silver vanadium oxide (AgVO4) (No. 2); r2SCAN+U; crystallographic density Dx 5.35 g cm⁻³; decomposition energy ΔEd (compound minus competing phases) 125 meV atom⁻¹
GaClF2 (P4/ncc); optB86b-vdW; crystallographic density Dx 3.37 g cm⁻³; decomposition energy ΔEd (compound minus competing phases) 102 meV atom⁻¹
β-NaFeO2-type CdGeN2; r2SCAN+rVV10; crystallographic density Dx 6.78 g cm⁻³; decomposition energy ΔEd (compound minus competing phases) -29 meV atom⁻¹; cohesion energy 3.89 eV/atom
InTi2N MAX phase; r2SCAN; crystallographic density Dx 6.52 g cm⁻³; decomposition energy ΔEd (compound minus competing phases) -52 meV atom⁻¹; cohesion energy 5.35 eV/atom; DOS at EF 0.54 per eV per atom [expt.: density = 6.54 g/cm³ (hexagonal, X-ray density)]